| compound | space group | case | experiment | theory | remark | result |
|---|---|---|---|---|---|---|
| tetragonal Bi2NiRhSr | P4/nmm, tetragonal | - | - | TPSS | - | density of states within about 0.4 eV of the Fermi energy 0.665 states/eV per atom |
| orthorhombic Pt4WMo | Pmmm, orthorhombic | 1 + 1 superlattice | - | PBEsol | - | E_form -0.38 eV atom⁻¹ |
| trigonal Sc3Sb2Te | P-3m1, trigonal | - | - | r2SCAN+SOC | doubtful: it includes the strain energy of another functional's geometry | E_form -1.22 eV atom⁻¹ |
| orthorhombic In4Rh2YLa | Amm2, orthorhombic | 1 + 1 superlattice | - | PBEsol | - | E_form -0.67 eV atom⁻¹ |
| tetragonal Pd2LaSbP | P4/nmm, tetragonal | - | - | r2SCAN+SOC | - | density of states within about 0.4 eV of the Fermi energy 0.368 states/eV per atom |
| CV2 | P-3m1 | - | CV2 (phase not stated): formation enthalpy = -147.4 kJ/mol | PET-MAD-S 1.6 (machine-learned potential) | - | E_form -0.60 eV atom⁻¹ |
| Nd2CdHg | P4/mmm | 1 + 1 superlattice | - | MVS | - | magnetic moment per atom 1.95 μB per atom |
| monoclinic PtNiGe4 | P2/m, monoclinic | 1 + 1 superlattice | - | r2SCAN | - | crystallographic density D_x 9.132 g/cc; average nearest-neighbor distance 2.412 Å; a 5.708 Å; b 2.871 Å; lattice parameter c 6.039 Å; interaxial angle β in the conventional cell 90.23 degrees |
| cubic InCl | Fm-3m, cubic | - | InCl (cubic, P213): formation enthalpy = -186.2 kJ/mol (298 K) | r2SCAN | doubtful: it includes the strain energy of another functional's geometry | E_form -0.88 eV atom⁻¹ |
| trigonal InAlGa2Se2S2 | P3m1, trigonal | 2 + 2 superlattice | - | TPSS | doubtful: it includes the strain energy of another functional's geometry | E_form -0.63 eV atom⁻¹ |
| hexagonal Cd2Pd3Ni3 | P-6m2, hexagonal | 1 + 1 superlattice | - | MACE-MPA-0 (machine-learned potential) | - | θ_D^el 279.2 K |
| orthorhombic CuCaBaLiO4 | Pmmm, orthorhombic | 1 + 1 superlattice | - | PBEsol | - | V/N 13.1 Å³ per atom |
| CdZn2BiSb | P3m1 | 1 + 1 superlattice | - | r2SCAN | - | E_form 0.04 eV atom⁻¹ |
| orthorhombic MoVB3 | Amm2, orthorhombic | 1 + 1 superlattice | - | MACE-MPA-0 (machine-learned potential) | - | E_form -0.61 eV atom⁻¹ |
| orthorhombic PtNiPd2Si2 | Pmm2, orthorhombic | 3 + 3 superlattice | - | r2SCAN+rVV10 | - | density of states within about 0.4 eV of the Fermi energy 0.198 states/eV per atom |
| hexagonal Au2SrBaSi2 | P-6m2, hexagonal | 3 + 3 superlattice | - | HSE06 | - | calculated band-gap energy 0.00 eV |
| cubic NiSi2 | Fm-3m, cubic | - | - | SevenNet-0 (machine-learned potential) | - | bulk modulus K 149 GPa |
| Ta2Nb5V5 | P2/m | 1 + 1 superlattice | - | revTPSS | - | density of states within about 0.4 eV of the Fermi energy 1.503 states/eV per atom |
| NiRuAl3 | Cmme | 2 + 2 superlattice | - | BEEF-vdW | - | V/N 13.4 Å³ per atom |
| AgAuCu4 | Amm2 | 1 + 1 superlattice | - | MACE-MPA-0 (machine-learned potential) | - | E_form 0.02 eV atom⁻¹ |
| orthorhombic AgTi2Zr2 | Cmme, orthorhombic | 2 + 2 superlattice | - | r2SCAN+D3(BJ) | - | E_form 0.01 eV atom⁻¹ |
| tetragonal WMoCa2O8 | I-4, tetragonal | 1 + 1 superlattice | - | HSE06 | - | calculated band-gap energy 5.28 eV |
| Hg3ZnSeSTe2 | P3m1 | 2 + 2 superlattice | - | MACE-MPA-0+D3(BJ) (machine-learned potential) | - | V/N 29.8 Å³ per atom |
| orthorhombic TaTi | Pmmn, orthorhombic | - | - | PBEsol | - | E_form 0.06 eV atom⁻¹ |